DFT results

Q: What does r2SCAN+rVV10 shifted to the HSE06 gap give for Li2PbSnCl8 (space group P-1)?
A: The photon energy hν at the 1 per micron onset of direct absorption is 3.66 eV, the calculated absorption onset energy minus bandgap is 0.15 eV, the photon energy hν at the 10 per micron onset of direct absorption is 4.93 eV, the direct absorption coefficient at 589 nm is 0.00 per μm and the theoretical maximum power conversion efficiency of a 0.5 μm thick solar cell from direct absorption is 0.6 %.

Q: What does r2SCAN+rVV10 shifted to the HSE06 gap give for LiBrF6 (space group C2/m)?
A: The photon energy hν at the 1 per micron onset of direct absorption is 4.86 eV, the calculated absorption onset energy minus bandgap is 0.12 eV, the photon energy hν at the 10 per micron onset of direct absorption is 4.87 eV, the direct absorption coefficient at 589 nm is 0.00 per μm and the theoretical maximum power conversion efficiency of a 0.5 μm thick solar cell from direct absorption is 0.0 %.